Relaxed structures from a DFT study of Al substituting for Ta at the (10-11) twin boundary in WC-type TaN

They can include metastable forms and reference structures, such as a clean host or a free molecule. Learned potentials proposed many of the starting structures, and made any amorphous part.

A periodic cell (1 Al, 128 N and 127 Ta atoms), relaxed in r2SCAN with the first 32 atoms held:
256
Lattice="5.873 7.6913 0 -5.873 7.6913 0 0 0 31.0727" pbc="T T T"
Ta -2.202 4.762 1.117
Ta 0.734 4.762 1.117
Ta -3.671 8.607 1.117
Ta -0.734 8.608 1.117
Ta 2.202 8.608 1.117
Ta 5.139 8.608 1.117
Ta -2.202 12.453 1.117
Ta 0.734 12.453 1.117
N -0.734 3.055 1.439
N 2.202 3.055 1.439
N -5.139 6.901 1.439
N -2.202 6.9 1.439
N 0.734 6.9 1.439
N 3.671 6.901 1.439
N -0.734 10.746 1.439
N 2.202 10.746 1.439
Ta -0.734 2.701 30.056
Ta -2.202 6.546 30.056
Ta 0.734 6.546 30.056
Ta 3.671 6.547 30.056
Ta -3.671 10.392 30.056
Ta -0.734 10.392 30.056
Ta 2.202 10.392 30.056
Ta 0.734 14.238 30.056
N -2.202 4.237 30.194
N 0.734 4.237 30.194
N -3.671 8.083 30.194
N -0.734 8.083 30.194
N 2.202 8.083 30.194
N 5.139 8.083 30.194
N -2.202 11.928 30.194
N 0.734 11.928 30.194
Ta 0.734 2.59 3.019
Ta -3.671 6.436 3.019
Ta -0.734 6.436 3.019
Ta 2.202 6.436 3.019
Ta -2.203 10.281 3.019
Ta 0.734 10.281 3.02
Ta 3.671 10.281 3.019
Ta -0.734 14.127 3.019
N -2.202 4.793 3.369
N 0.734 4.793 3.369
N -3.671 8.639 3.369
N -0.734 8.639 3.369
N 2.202 8.639 3.369
N 5.139 8.639 3.369
N -2.202 12.484 3.369
N 0.734 12.484 3.369
Ta -0.734 4.275 4.944
Ta 2.203 4.275 4.944
Ta -5.139 8.121 4.944
Ta -2.202 8.121 4.944
Ta 0.734 8.121 4.944
Ta 3.671 8.121 4.944
Ta -0.734 11.966 4.945
Ta 2.202 11.966 4.945
N 0.734 2.634 5.261
N -3.671 6.479 5.261
N -0.734 6.479 5.261
N 2.203 6.479 5.261
N -2.202 10.325 5.261
N 0.734 10.325 5.261
N 3.671 10.325 5.261
N -0.734 14.171 5.261
Ta -0.734 2.112 6.853
Ta -2.202 5.957 6.853
Ta 0.734 5.957 6.853
Ta 3.671 5.957 6.853
Ta -3.67 9.803 6.853
Ta -0.734 9.803 6.853
Ta 2.203 9.803 6.853
Ta 0.734 13.649 6.853
N -0.734 4.314 7.172
N 2.203 4.314 7.172
N -5.139 8.16 7.172
N -2.202 8.16 7.172
N 0.734 8.16 7.172
N 3.671 8.16 7.172
N -0.734 12.006 7.172
N 2.203 12.006 7.172
Ta -2.202 3.792 8.763
Ta 0.735 3.792 8.763
Ta -3.67 7.638 8.763
Ta -0.734 7.638 8.763
Ta 2.203 7.638 8.763
Ta 5.139 7.638 8.763
Ta -2.202 11.484 8.763
Ta 0.735 11.484 8.763
N -0.733 2.15 9.081
N -2.202 5.996 9.081
N 0.735 5.995 9.081
N 3.671 5.996 9.081
N -3.67 9.842 9.081
N -0.734 9.842 9.081
N 2.203 9.842 9.081
N 0.735 13.688 9.081
Ta 0.735 1.627 10.673
Ta -3.67 5.472 10.672
Ta -0.733 5.47 10.673
Ta 2.203 5.47 10.673
Ta -2.202 9.317 10.672
Ta 0.735 9.317 10.672
Ta 3.671 9.317 10.672
Ta -0.734 13.163 10.672
N -2.2 3.833 10.991
N 0.735 3.832 10.993
N -3.67 7.68 10.991
N -0.733 7.679 10.99
N 2.203 7.679 10.99
N 5.139 7.679 10.991
N -2.203 11.524 10.991
N 0.735 11.525 10.991
Ta -0.733 3.313 12.589
Ta 2.203 3.313 12.589
Ta -5.138 7.162 12.582
Ta -2.2 7.16 12.583
Ta 0.735 7.159 12.582
Ta 3.67 7.16 12.583
Ta -0.734 11.008 12.584
Ta 2.204 11.008 12.584
N 0.735 1.666 12.918
N -3.668 5.51 12.919
N -0.732 5.507 12.921
N 2.201 5.507 12.921
N -2.2 9.355 12.917
N 0.735 9.356 12.916
N 3.67 9.355 12.917
N -0.734 13.202 12.919
Ta -0.735 1.12 14.535
Ta -2.198 4.966 14.532
Ta 0.735 4.967 14.532
Ta 3.668 4.966 14.532
Ta -3.667 8.812 14.535
Ta -0.733 8.816 14.523
Ta 2.203 8.816 14.523
Ta 0.735 12.663 14.535
N -5.138 7.264 14.649
N -0.732 3.42 14.672
N 2.203 3.421 14.672
N -2.196 7.268 14.656
N 0.735 7.272 14.658
N 3.666 7.268 14.656
N -0.733 11.118 14.661
N 2.204 11.118 14.661
Ta -0.717 2.927 16.68
Ta 2.189 2.927 16.68
Ta -5.137 6.817 16.661
Ta -2.209 6.801 16.658
Ta 0.736 6.795 16.658
Ta 3.682 6.802 16.659
Ta -0.742 10.635 16.661
Ta 2.214 10.635 16.661
N -3.691 8.47 16.942
N 5.162 8.471 16.942
N -2.202 4.652 16.961
N 0.736 4.656 16.967
N -0.737 8.499 16.968
N 2.208 8.499 16.968
N -2.199 12.343 16.961
N 0.736 12.338 16.957
Al 0.736 1.229 18.589
Ta -3.678 5.117 18.551
Ta -0.737 5.11 18.552
Ta 2.209 5.11 18.552
Ta -2.226 8.957 18.555
Ta 0.736 8.962 18.552
Ta 3.698 8.957 18.555
Ta -0.723 12.809 18.551
N -0.731 2.938 18.918
N 2.203 2.938 18.918
N -5.137 6.74 18.868
N -2.206 6.76 18.899
N 0.736 6.761 18.901
N 3.678 6.76 18.899
N -0.731 10.603 18.898
N 2.203 10.603 18.898
Ta -2.199 3.429 20.467
Ta 0.736 3.418 20.464
Ta -3.678 7.285 20.458
Ta -0.738 7.273 20.47
Ta 2.209 7.273 20.47
Ta 5.149 7.285 20.458
Ta -2.203 11.12 20.467
Ta 0.736 11.117 20.474
N 0.736 1.252 20.808
N -3.671 5.069 20.79
N -0.735 5.071 20.789
N 2.206 5.071 20.789
N -2.204 8.915 20.789
N 0.735 8.914 20.79
N 3.675 8.915 20.789
N -0.731 12.76 20.79
Ta -0.727 1.738 22.378
Ta -2.205 5.587 22.376
Ta 0.735 5.582 22.376
Ta 3.676 5.587 22.376
Ta -3.675 9.43 22.378
Ta -0.734 9.431 22.379
Ta 2.204 9.431 22.379
Ta 0.735 13.281 22.374
N -2.202 3.385 22.703
N 0.735 3.383 22.702
N -3.67 7.228 22.702
N -0.734 7.227 22.7
N 2.204 7.227 22.7
N 5.14 7.228 22.702
N -2.2 11.076 22.703
N 0.735 11.074 22.702
Ta -0.734 3.898 24.288
Ta 2.204 3.898 24.288
Ta -5.138 7.744 24.291
Ta -2.203 7.744 24.289
Ta 0.735 7.743 24.288
Ta 3.673 7.744 24.289
Ta -0.733 11.59 24.288
Ta 2.203 11.59 24.288
N -0.734 1.695 24.612
N -2.202 5.539 24.61
N 0.735 5.539 24.609
N 3.672 5.539 24.61
N -3.67 9.386 24.612
N -0.733 9.385 24.61
N 2.203 9.385 24.61
N 0.735 13.23 24.61
Ta 0.735 2.212 26.199
Ta -3.67 6.057 26.199
Ta -0.734 6.057 26.199
Ta 2.203 6.057 26.199
Ta -2.202 9.903 26.199
Ta 0.735 9.903 26.199
Ta 3.671 9.903 26.199
Ta -0.733 13.749 26.199
N -0.734 3.849 26.52
N 2.203 3.849 26.52
N -5.138 7.695 26.522
N -2.202 7.695 26.521
N 0.735 7.695 26.52
N 3.671 7.695 26.521
N -0.734 11.54 26.521
N 2.203 11.54 26.521
Ta -2.202 4.361 28.113
Ta 0.734 4.361 28.112
Ta -3.67 8.207 28.113
Ta -0.734 8.206 28.113
Ta 2.203 8.206 28.113
Ta 5.139 8.207 28.113
Ta -2.202 12.052 28.113
Ta 0.734 12.052 28.113
N 0.734 2.163 28.448
N -3.67 6.009 28.449
N -0.734 6.009 28.448
N 2.203 6.009 28.448
N -2.202 9.854 28.448
N 0.734 9.854 28.448
N 3.671 9.854 28.448
N -0.734 13.7 28.448

A periodic cell (128 N and 128 Ta atoms), relaxed in r2SCAN with the first 32 atoms held:
256
Lattice="5.873 7.6913 0 -5.873 7.6913 0 0 0 31.0727" pbc="T T T"
Ta -2.202 4.762 1.117
Ta 0.734 4.762 1.117
Ta -3.671 8.607 1.117
Ta -0.734 8.608 1.117
Ta 2.202 8.608 1.117
Ta 5.139 8.608 1.117
Ta -2.202 12.453 1.117
Ta 0.734 12.453 1.117
N -0.734 3.055 1.439
N 2.202 3.055 1.439
N -5.139 6.901 1.439
N -2.202 6.9 1.439
N 0.734 6.9 1.439
N 3.671 6.901 1.439
N -0.734 10.746 1.439
N 2.202 10.746 1.439
Ta -0.734 2.701 30.056
Ta -2.202 6.546 30.056
Ta 0.734 6.546 30.056
Ta 3.671 6.547 30.056
Ta -3.671 10.392 30.056
Ta -0.734 10.392 30.056
Ta 2.202 10.392 30.056
Ta 0.734 14.238 30.056
N -2.202 4.237 30.194
N 0.734 4.237 30.194
N -3.671 8.083 30.194
N -0.734 8.083 30.194
N 2.202 8.083 30.194
N 5.139 8.083 30.194
N -2.202 11.928 30.194
N 0.734 11.928 30.194
Ta 0.734 2.592 3.018
Ta -3.671 6.438 3.018
Ta -0.734 6.438 3.018
Ta 2.202 6.438 3.018
Ta -2.203 10.283 3.018
Ta 0.734 10.283 3.018
Ta 3.671 10.283 3.018
Ta -0.734 14.129 3.018
N -2.202 4.795 3.368
N 0.734 4.795 3.368
N -3.671 8.641 3.368
N -0.734 8.641 3.368
N 2.202 8.641 3.368
N 5.139 8.641 3.368
N -2.202 12.486 3.368
N 0.734 12.486 3.368
Ta -0.734 4.279 4.942
Ta 2.203 4.279 4.942
Ta -5.139 8.125 4.942
Ta -2.202 8.125 4.942
Ta 0.734 8.125 4.942
Ta 3.671 8.125 4.942
Ta -0.734 11.97 4.942
Ta 2.203 11.97 4.942
N 0.734 2.638 5.259
N -3.67 6.484 5.259
N -0.734 6.484 5.259
N 2.203 6.484 5.259
N -2.202 10.329 5.259
N 0.734 10.329 5.259
N 3.671 10.329 5.259
N -0.734 14.175 5.259
Ta -0.734 2.118 6.849
Ta -2.202 5.963 6.849
Ta 0.734 5.963 6.849
Ta 3.671 5.963 6.849
Ta -3.67 9.809 6.849
Ta -0.734 9.809 6.849
Ta 2.203 9.809 6.849
Ta 0.734 13.655 6.849
N -0.734 4.321 7.169
N 2.203 4.321 7.169
N -5.138 8.167 7.169
N -2.202 8.167 7.169
N 0.735 8.167 7.169
N 3.671 8.167 7.169
N -0.734 12.012 7.169
N 2.203 12.012 7.169
Ta -2.202 3.801 8.758
Ta 0.735 3.801 8.758
Ta -3.67 7.647 8.758
Ta -0.734 7.647 8.758
Ta 2.203 7.647 8.758
Ta 5.139 7.647 8.758
Ta -2.202 11.492 8.758
Ta 0.735 11.492 8.758
N -0.734 2.159 9.077
N -2.202 6.005 9.077
N 0.735 6.005 9.077
N 3.671 6.005 9.077
N -3.67 9.851 9.077
N -0.734 9.851 9.077
N 2.203 9.851 9.077
N 0.735 13.696 9.077
Ta 0.735 1.637 10.666
Ta -3.67 5.482 10.666
Ta -0.733 5.482 10.666
Ta 2.203 5.482 10.666
Ta -2.202 9.328 10.666
Ta 0.735 9.328 10.666
Ta 3.671 9.328 10.666
Ta -0.733 13.174 10.666
N -2.202 3.845 10.986
N 0.735 3.845 10.986
N -3.67 7.69 10.986
N -0.733 7.69 10.986
N 2.203 7.69 10.986
N 5.14 7.69 10.986
N -2.202 11.536 10.986
N 0.735 11.536 10.986
Ta -0.733 3.329 12.578
Ta 2.203 3.329 12.578
Ta -5.138 7.175 12.578
Ta -2.202 7.175 12.578
Ta 0.735 7.175 12.578
Ta 3.672 7.175 12.578
Ta -0.733 11.021 12.578
Ta 2.203 11.021 12.578
N 0.735 1.68 12.913
N -3.67 5.526 12.913
N -0.733 5.526 12.912
N 2.203 5.526 12.913
N -2.202 9.372 12.912
N 0.735 9.372 12.912
N 3.671 9.372 12.913
N -0.733 13.217 12.912
Ta -0.733 1.14 14.521
Ta -2.201 4.985 14.52
Ta 0.735 4.985 14.52
Ta 3.672 4.986 14.52
Ta -3.67 8.831 14.52
Ta -0.733 8.831 14.52
Ta 2.203 8.831 14.52
Ta 0.735 12.677 14.52
N -0.733 3.448 14.657
N 2.204 3.448 14.657
N -5.137 7.294 14.657
N -2.201 7.294 14.657
N 0.735 7.294 14.657
N 3.671 7.294 14.657
N -0.733 11.14 14.657
N 2.203 11.14 14.657
Ta -0.733 2.927 16.653
Ta 2.203 2.927 16.653
Ta -5.138 6.773 16.653
Ta -2.201 6.773 16.653
Ta 0.736 6.773 16.653
Ta 3.672 6.773 16.653
Ta -0.733 10.618 16.653
Ta 2.204 10.618 16.653
N -2.202 4.634 16.975
N 0.736 4.634 16.975
N -3.67 8.479 16.975
N -0.733 8.479 16.976
N 2.204 8.479 16.975
N 5.14 8.48 16.974
N -2.202 12.325 16.975
N 0.736 12.325 16.975
Ta 0.735 1.25 18.554
Ta -3.669 5.096 18.554
Ta -0.733 5.096 18.554
Ta 2.204 5.096 18.554
Ta -2.201 8.942 18.554
Ta 0.736 8.942 18.554
Ta 3.672 8.941 18.554
Ta -0.733 12.787 18.554
N -0.733 2.893 18.904
N 2.203 2.893 18.904
N -5.138 6.739 18.904
N -2.201 6.739 18.904
N 0.735 6.739 18.904
N 3.672 6.739 18.904
N -0.733 10.584 18.904
N 2.204 10.584 18.904
Ta -2.201 3.408 20.478
Ta 0.735 3.408 20.478
Ta -3.67 7.254 20.478
Ta -0.733 7.254 20.478
Ta 2.203 7.254 20.478
Ta 5.14 7.254 20.478
Ta -2.201 11.1 20.478
Ta 0.735 11.1 20.478
N 0.735 1.204 20.795
N -3.67 5.049 20.795
N -0.733 5.049 20.795
N 2.203 5.049 20.795
N -2.201 8.895 20.795
N 0.735 8.895 20.795
N 3.672 8.895 20.795
N -0.733 12.74 20.795
Ta -0.733 1.723 22.385
Ta -2.202 5.569 22.385
Ta 0.735 5.569 22.385
Ta 3.671 5.569 22.385
Ta -3.67 9.415 22.385
Ta -0.733 9.415 22.385
Ta 2.203 9.415 22.385
Ta 0.735 13.26 22.385
N -2.202 3.366 22.705
N 0.735 3.366 22.705
N -3.67 7.212 22.705
N -0.733 7.212 22.705
N 2.203 7.212 22.705
N 5.14 7.212 22.705
N -2.202 11.057 22.705
N 0.735 11.057 22.705
Ta -0.734 3.886 24.294
Ta 2.203 3.886 24.294
Ta -5.138 7.731 24.294
Ta -2.202 7.731 24.294
Ta 0.735 7.731 24.294
Ta 3.671 7.731 24.294
Ta -0.734 11.577 24.294
Ta 2.203 11.577 24.294
N -0.734 1.682 24.613
N -2.202 5.527 24.613
N 0.735 5.527 24.613
N 3.671 5.527 24.613
N -3.67 9.373 24.613
N -0.734 9.373 24.613
N 2.203 9.373 24.613
N 0.735 13.219 24.613
Ta 0.735 2.204 26.202
Ta -3.67 6.049 26.203
Ta -0.734 6.05 26.202
Ta 2.203 6.05 26.203
Ta -2.202 9.895 26.203
Ta 0.734 9.895 26.203
Ta 3.671 9.895 26.203
Ta -0.734 13.741 26.203
N -0.734 3.841 26.522
N 2.203 3.842 26.522
N -5.139 7.687 26.522
N -2.202 7.687 26.522
N 0.734 7.687 26.522
N 3.671 7.687 26.522
N -0.734 11.533 26.522
N 2.203 11.533 26.522
Ta -2.202 4.357 28.114
Ta 0.734 4.357 28.114
Ta -3.67 8.202 28.114
Ta -0.734 8.202 28.114
Ta 2.203 8.202 28.114
Ta 5.139 8.202 28.114
Ta -2.202 12.048 28.114
Ta 0.734 12.048 28.114
N 0.734 2.16 28.449
N -3.67 6.006 28.449
N -0.734 6.005 28.449
N 2.203 6.006 28.449
N -2.202 9.851 28.449
N 0.734 9.851 28.449
N 3.671 9.851 28.449
N -0.734 13.697 28.449

A slab (1 Al, 128 N and 127 Ta atoms, net moment 5.2 μB), relaxed in r2SCAN with the first 32 atoms held:
256
Lattice="5.873 7.6913 0 -5.873 7.6913 0 0 0 42.07" pbc="T T F"
Ta -0.737 2.709 19.839
Ta -2.205 6.555 19.839
Ta 0.731 6.555 19.839
Ta 3.668 6.555 19.839
Ta -3.673 10.4 19.839
Ta -0.737 10.4 19.839
Ta 2.2 10.4 19.839
Ta 0.731 14.246 19.839
N -2.205 4.245 19.977
N 0.731 4.245 19.977
N -3.673 8.09 19.977
N -0.737 8.091 19.977
N 2.2 8.091 19.977
N 5.136 8.091 19.977
N -2.205 11.936 19.977
N 0.731 11.936 19.977
Ta -2.205 4.773 21.974
Ta 0.731 4.772 21.974
Ta -3.673 8.618 21.974
Ta -0.737 8.618 21.974
Ta 2.2 8.618 21.974
Ta 5.136 8.618 21.974
Ta -2.205 12.463 21.974
Ta 0.731 12.464 21.974
N -0.737 3.066 22.296
N 2.2 3.066 22.296
N -5.142 6.912 22.296
N -2.205 6.911 22.296
N 0.731 6.911 22.296
N 3.668 6.912 22.296
N -0.737 10.757 22.296
N 2.2 10.757 22.296
Al -0.737 2.366 6.027
Ta 2.112 2.985 6.495
Ta -5.15 6.753 6.507
Ta -2.23 6.782 6.494
Ta 0.757 6.782 6.494
Ta 3.676 6.753 6.507
Ta -0.737 10.655 6.505
Ta 2.287 10.676 6.495
N -2.299 4.741 6.81
N 0.825 4.741 6.81
N 5.136 8.282 6.844
N -3.704 8.471 6.822
N -0.737 8.491 6.818
N 2.231 8.471 6.822
N -2.198 12.312 6.828
N 0.724 12.312 6.828
Ta 0.705 1.265 8.341
Ta -0.737 5.043 8.273
Ta -2.221 8.957 8.329
Ta 0.747 8.957 8.329
Ta 3.694 8.957 8.341
Ta -3.683 5.112 8.363
Ta 2.21 5.112 8.363
Ta -0.737 12.786 8.372
N 2.183 2.912 8.638
N -2.205 6.759 8.641
N 0.732 6.759 8.641
N -0.737 10.598 8.639
N 2.216 10.603 8.639
N -5.143 6.749 8.669
N 3.67 6.749 8.669
N -0.737 2.905 8.761
Ta -0.737 7.249 10.242
Ta -2.191 3.413 10.264
Ta 0.717 3.413 10.264
Ta -3.675 7.266 10.263
Ta 2.202 7.266 10.263
Ta 5.136 7.266 10.269
Ta -2.208 11.103 10.267
Ta 0.734 11.103 10.267
N 0.733 1.211 10.583
N -3.673 5.065 10.591
N -0.737 5.061 10.562
N 2.2 5.065 10.591
N -2.204 8.904 10.57
N 0.73 8.904 10.57
N 3.667 8.902 10.583
N -0.737 12.748 10.591
Ta -0.737 1.731 12.175
Ta -2.204 5.578 12.164
Ta 0.731 5.578 12.164
Ta 3.667 5.577 12.171
Ta -3.674 9.424 12.168
Ta -0.737 9.42 12.163
Ta 2.2 9.424 12.168
Ta 0.733 13.269 12.171
N -2.204 3.376 12.492
N 0.731 3.376 12.492
N -3.673 7.22 12.49
N -0.737 7.22 12.479
N 2.2 7.22 12.49
N 5.136 7.218 12.494
N -2.205 11.064 12.49
N 0.732 11.065 12.49
Ta -0.737 3.895 14.078
Ta 2.199 3.894 14.078
Ta -5.141 7.74 14.079
Ta -2.205 7.74 14.076
Ta 0.731 7.74 14.076
Ta 3.667 7.74 14.079
Ta -0.737 11.584 14.078
Ta 2.201 11.585 14.078
N -0.737 1.69 14.399
N -2.205 5.537 14.395
N 0.731 5.537 14.395
N 3.668 5.535 14.398
N -3.673 9.382 14.397
N -0.737 9.381 14.394
N 2.2 9.382 14.397
N 0.732 13.227 14.398
Ta 0.732 2.213 15.987
Ta -3.673 6.058 15.986
Ta -0.737 6.058 15.985
Ta 2.199 6.058 15.986
Ta -2.205 9.903 15.985
Ta 0.731 9.903 15.985
Ta 3.668 9.904 15.986
Ta -0.737 13.749 15.986
N 2.2 3.85 16.305
N -0.737 3.85 16.306
N -5.141 7.695 16.306
N -2.205 7.696 16.304
N 0.731 7.696 16.304
N 3.668 7.695 16.306
N -0.737 11.541 16.305
N 2.2 11.541 16.305
Ta -2.205 4.365 17.898
Ta 0.731 4.365 17.898
Ta -3.673 8.211 17.898
Ta -0.737 8.211 17.897
Ta 2.2 8.21 17.898
Ta 5.136 8.211 17.898
Ta -2.205 12.056 17.898
Ta 0.731 12.056 17.898
N 0.732 2.168 18.232
N -3.673 6.014 18.232
N -0.737 6.014 18.232
N 2.2 6.014 18.232
N -2.205 9.859 18.232
N 0.731 9.859 18.232
N 3.668 9.859 18.232
N -0.737 13.705 18.232
Ta 0.732 2.603 23.875
Ta -3.673 6.449 23.875
Ta -0.737 6.449 23.875
Ta 2.2 6.449 23.875
Ta -2.205 10.295 23.875
Ta 0.731 10.295 23.875
Ta 3.668 10.295 23.875
Ta -0.737 14.14 23.875
N -2.205 4.807 24.224
N 0.731 4.806 24.224
N 3.668 4.806 24.224
N -3.673 8.652 24.224
N -0.737 8.652 24.224
N 2.2 8.652 24.224
N 5.136 8.652 24.224
N 0.731 12.498 24.224
Ta -0.737 4.291 25.799
Ta 2.2 4.291 25.799
Ta -5.142 8.137 25.799
Ta -2.205 8.137 25.799
Ta 0.732 8.137 25.799
Ta 3.668 8.137 25.799
Ta -0.737 11.982 25.799
Ta 2.2 11.982 25.799
N 0.732 2.65 26.115
N -3.673 6.496 26.115
N -0.737 6.496 26.115
N 2.2 6.496 26.115
N -2.205 10.341 26.115
N 0.732 10.341 26.115
N 3.668 10.342 26.115
N -0.737 14.187 26.115
Ta -0.737 2.131 27.705
Ta -2.205 5.976 27.705
Ta 0.732 5.976 27.705
Ta 3.668 5.976 27.705
Ta -3.673 9.822 27.705
Ta -0.737 9.822 27.705
Ta 2.2 9.822 27.706
Ta 0.732 13.668 27.705
N -0.737 4.333 28.024
N 2.2 4.333 28.024
N -5.141 8.179 28.024
N -2.205 8.179 28.024
N 0.732 8.179 28.024
N 3.668 8.179 28.024
N -0.737 12.025 28.024
N 2.2 12.025 28.024
Ta -2.205 3.814 29.615
Ta 0.732 3.814 29.615
Ta -3.673 7.66 29.614
Ta -0.736 7.66 29.614
Ta 2.2 7.66 29.614
Ta 5.137 7.66 29.615
Ta -2.205 11.505 29.615
Ta 0.732 11.505 29.615
N -0.736 2.172 29.932
N -2.205 6.018 29.931
N 0.732 6.018 29.931
N 3.668 6.018 29.931
N -3.673 9.863 29.932
N -0.736 9.863 29.932
N 2.2 9.863 29.932
N 0.732 13.709 29.931
Ta 0.732 1.65 31.523
Ta -3.673 5.495 31.521
Ta -0.736 5.494 31.521
Ta 2.201 5.494 31.521
Ta -2.204 9.341 31.523
Ta 0.732 9.341 31.523
Ta 3.668 9.342 31.523
Ta -0.736 13.186 31.521
N -2.205 3.859 31.838
N 0.733 3.859 31.838
N -3.673 7.706 31.836
N -0.736 7.706 31.835
N 2.201 7.706 31.837
N 5.137 7.706 31.836
N 0.733 11.55 31.838
N -2.205 11.55 31.838
Ta -0.736 3.342 33.441
Ta 2.201 3.344 33.444
Ta -5.14 7.189 33.438
Ta -2.206 7.188 33.437
Ta 0.735 7.188 33.437
Ta 3.668 7.189 33.438
Ta -0.736 11.032 33.441
Ta 2.2 11.036 33.444
N -3.674 5.542 33.749
N -0.736 5.541 33.745
N 2.202 5.542 33.748
N -0.736 13.233 33.745
N 0.734 1.696 33.756
N -2.204 9.385 33.756
N 0.733 9.386 33.757
N 3.668 9.388 33.756
Ta -0.736 1.093 35.318
Ta -2.198 4.953 35.316
Ta 0.73 4.953 35.316
Ta 3.677 4.956 35.319
Ta -3.67 8.791 35.327
Ta -0.736 8.776 35.318
Ta 2.2 8.792 35.327
Ta 0.723 12.647 35.318
N -0.735 3.519 35.573
N 2.203 3.523 35.581
N -5.14 7.346 35.57
N -2.208 7.338 35.567
N 0.738 7.339 35.568
N 3.668 7.347 35.57
N -0.736 11.207 35.567
N 2.2 11.218 35.583
